Calculated properties

oxygen vacancy in 1:1:4 amorphous In-Ga-Zn oxide (In:Ga:Zn cation ratio), 156-atom model no. 3, E_F = E_CBM, chemical potential from ½O2 by HSE06 (relaxed in HSE06) (remark: a learned potential made the glass; not checked against measurements) -> formation energy E^f[X^q] of the lowest-energy site, q = +2 2.46 eV, formation energy E^f[X^q] of the lowest-energy site, q = 0 2.38 eV
oxygen vacancy in 1:1:2 amorphous In-Ga-Zn oxide (In:Ga:Zn cation ratio), 162-atom model no. 8, E_F = E_CBM, chemical potential from ½O2 by DD-PBE0 (remark: a learned potential made the glass; not checked against measurements) -> formation energy E^f[X^q] of the lowest-energy site, q = +2 3.35 eV, formation energy E^f[X^q] of the lowest-energy site, q = 0 2.53 eV
oxygen vacancy in 2:1:2 amorphous In-Ga-Zn oxide (In:Ga:Zn cation ratio), 161-atom model no. 4, E_F = E_CBM, chemical potential from ½O2 by HISS (remark: a learned potential made the glass; not checked against measurements) -> formation energy E^f[X^q] of the lowest-energy site, q = 0 2.42 eV
oxygen vacancy in 2:3:1 amorphous In-Ga-Zn oxide (In:Ga:Zn cation ratio), 174-atom model no. 6, E_F = E_CBM, chemical potential from ½O2 by DD-PBE0 (remark: a learned potential made the glass; not checked against measurements) -> formation energy E^f[X^q] of the lowest-energy site, q = +2 3.05 eV, formation energy E^f[X^q] of the lowest-energy site, q = 0 2.56 eV
H_i defect in amorphous In-Ga-Zn oxide, cation ratio In:Ga:Zn = 3:1:1, 168-atom model no. 1, E_F = E_CBM, chemical potential from ½H2 by r²SCAN (remark: a learned potential made the glass; not checked against measurements; includes a lasting rearrangement of the glass) -> formation energy of a hydroxyl with two nearby trapped electrons at the most stable site in charge state -1 0.34 eV
H_i defect in amorphous In-Ga-Zn oxide, cation ratio In:Ga:Zn = 4:2:3, 168-atom model no. 6, E_F = E_CBM, chemical potential from ½H2 by HISS (remark: a learned potential made the glass; not checked against measurements; includes a lasting rearrangement of the glass) -> formation energy of a hydroxyl with two nearby trapped electrons at the most stable site in charge state -1 -0.01 eV
H interstitial in amorphous In-Zn-O (In:Zn = 1:3), 153-atom model no. 7, E_F = E_CBM, chemical potential from ½H2 by DD-PBE0 (remark: a learned potential made the glass; not checked against measurements) -> formation energy E^f[X^q] of the lowest-energy site, q = +1 -1.15 eV, formation energy at the most stable site in charge state -1 (hydride only at charge -1) 0.63 eV, formation energy of a hydroxyl with two nearby trapped electrons at the most stable site in charge state -1 0.19 eV
interstitial H in amorphous Ga-Zn oxide (Ga:Zn = 2:1), 168-atom sample no. 5, Fermi level at the conduction band minimum, against ½H2 by HSE06 (relaxed in HSE06) (remark: a learned potential made the glass; not checked against measurements) -> formation energy E^f[X^q] of the lowest-energy site, q = +1 -0.12 eV, formation energy at the most stable site in charge state -1 (hydride only at charge -1) -0.70 eV
oxygen vacancy in 5:1:6 amorphous In-Ga-Zn oxide (In:Ga:Zn cation ratio), 162-atom model no. 7, E_F = E_CBM, chemical potential from ½O2 by HSE06 (remark: a learned potential made the glass; not checked against measurements; corrected for the glass's own relaxation) -> formation energy E^f[X^q] of the lowest-energy site, q = +2 1.41 eV
interstitial H in amorphous In-Ga oxide (In:Ga = 1:1), 180-atom sample no. 6, Fermi level at the conduction band minimum, against ½H2 by HSE06 (remark: a learned potential made the glass; not checked against measurements; includes a lasting rearrangement of the glass) -> formation energy of a hydroxyl with two nearby trapped electrons at the most stable site in charge state -1 0.38 eV
H_i defect in amorphous In-Ga-Zn oxide, cation ratio In:Ga:Zn = 1:2:1, 171-atom model no. 1, E_F = E_CBM, chemical potential from ½H2 by DD-PBE0 (remark: a learned potential made the glass; not checked against measurements) -> formation energy E^f[X^q] of the lowest-energy site, q = +1 -0.40 eV, formation energy at the most stable site in charge state -1 (hydride only at charge -1) -0.03 eV
interstitial H in amorphous In-Ga-Zn oxide (In:Ga:Zn = 1:3:2), 168-atom sample no. 4, Fermi level at the conduction band minimum, against ½H2 by r²SCAN (remark: a learned potential made the glass; not checked against measurements) -> formation energy E^f[X^q] of the lowest-energy site, q = +1 -0.95 eV, formation energy at the most stable site in charge state -1 (hydride only at charge -1) 0.69 eV, formation energy of a hydroxyl with two nearby trapped electrons at the most stable site in charge state -1 0.00 eV